adsorbed MoO on the Si-terminated (110) surface of Mo$_3$Si at a preadsorbed Si coverage of 14.8 atoms nm⁻², periodic surface cell of 1.35 square nanometres; rev-vdW-DF2 (remark: the surface itself rearranges; an adsorbed state may be short-lived; the layer has a lower arrangement that the search missed); nearest surface Si distance from adsorbate Mo 2.42 Å; shortest bond from adsorbate Mo to surface Mo 3.22 Å; nearest surface Si distance from adsorbate O 1.66 Å; adsorbate Mo–O bond length 2.00 Å